Calculated properties

Task: estimate the DFT (r2SCAN) result for ordered Cs₀.₅Rb₀.₅CaBi [P4mm].
Answer: volume 45 Å³ per atom

Task: estimate the PET-OMat-S (machine-learned potential) result for CCa₂Fe₂Ga₂ [C2/m].
Answer: lowest optical phonon at the zone centre (negative if imaginary) 104.5 cm⁻¹

Task: estimate the DFT (LDA) result for NbPd3Zn2 [P4/mmm].
Answer: density of states within about 0.2 eV of the Fermi level 0.400 states/eV per atom

Q: What does PBEsol+DMFT give for CrHfN₆Zr₄ [C2/m]?
A: The largest lasting moment of a d shell in the paramagnet is 1.473 μB, the largest instantaneous moment of a d shell is 2.306 μB and the mass enhancement of the quasiparticles is 2.470.

Task: estimate the PBEsol+SOC result for CuMn₄Pt₃ [I4/mmm] (at 15 GPa) (remark: doubtful).
Answer: net magnetic moment 1.2 μB per atom

Task: estimate the DFT-PBEsol result for CaFeSb₂ [P4/nmm] (at 2 GPa).
Answer: volume 22 Å³ per atom

Task: estimate the MACE-MPA-0 (machine-learned potential) result for Fe₃Ge₄RuY₂ [C222].
Answer: lowest optical phonon at the zone centre (negative if imaginary) 38.93 cm⁻¹

Task: estimate the hybrid DFT (HSE06) result for Cu₃MnPt₄ [Pmmm].
Answer: theoretical band gap 0.0 eV

Q: What does DFT (r2SCAN) give for Ir₂NiPb₂SiTi₃ [Amm2] (on the lattice of Ti3Ir2NiGa2Si)?
A: The mean distance to the nearest neighbour is 2.451 Å and the mean distance from the Pb site to its 12 nearest neighbours is 2.806 Å.

Q: What does DFT-PBEsol give for CuIr₃Pt₄ [P4/mmm] (on the lattice of Co3Pt4Cu)?
A: The elastic constant C33 is 580.4 GPa, the elastic constant C44 is 234.3 GPa, the Poisson's ratio (Hill average) is 0.337, the longitudinal speed of sound in a polycrystal is 5.530 km/s, the transverse speed of sound in a polycrystal is 2.746 km/s and the elastic Debye temperature is 389.8 K.

Task: estimate the hybrid DFT (HSE06) result for RbCuCaS2 [Cmme].
Answer: volume 30 Å³ per atom

Q: What does DD-r2SCANH give for ordered Cd₀.₂₅Zn₀.₇₅Se₀.₅Te₀.₅ [R3m]?
A: The theoretical band gap is 1.7 eV.

Q: What does DFT-PBEsol give for RhSnTe [P2₁/c] (+1.5% biaxial strain in the (010) plane)?
A: The energy relative to the unstrained cell is 5.856 meV/atom and the mean in-plane stress, positive in tension is 2.863 GPa.

Q: What does DFT (r2SCAN) give for ordered MnCo₂Sn₀.₇₅Si₀.₂₅ [R3̄m]?
A: The density of states within about 0.4 eV of the Fermi level is 0.460 states/eV per atom and the largest spin moment on one atom is 3.451 μB.

Q: What does DFT-PBEsol give for C₂SiZr [P6₃mc]?
A: The hole mass (harmonic mean over directions) is 0.743 m_e.

Q: What does DFT-PBEsol give for K2YAsO4 [P2/m]?
A: The theoretical band gap is 1.6 eV.